{"compound": "Ti-doped Σ5 (210)[001] symmetric tilt grain boundary in fcc Cu", "system": "replacing Cu, 7.0 solute atoms per nm²", "method": "DFT-r2SCAN", "remark": "the solute changed the boundary's structure", "shortest Ti–Cu interatomic distance [Å]": 2.39, "Bader charge qB of the Ti impurity [e]": 1.43, "normal expansion relative to the clean grain boundary [Å]": 0.05}